PBEsol on r2SCAN geometries run on TiSi2 (Fddd), Rh migration by the interstitial mechanism, axes a < b < c (remark: not checked against measurements) finished: migration barrier (in all three dimensions) = 1.00 eV, solution energy at the highest saddle (against bulk Rh) = 2.78 eV
DFT (PBEsol) run on cubic platinum (Pt) (Fm-3m), F diffusing interstitially, path: the lowest for long-range travel finished: migration barrier = 0.70 eV
PBEsol on r2SCAN geometries run on trigonal ditungsten carbide (W2C) (P-31m), vacancy-mediated W self-diffusion, diffusion of the material's own atoms (remark: not checked against measurements; activation energies built on it missed their lab check) finished: migration barrier (along [001]) = 2.75 eV, upper bound on the migration barrier (in all three dimensions) = 3.03 eV
DFT (PBEsol) run on diffusion of the interstitial H in bulk diamond-cubic Si, charge state of the defect: -1 (remark: not checked against measurements; no finite-size charge correction) finished: migration barrier = 0.34 eV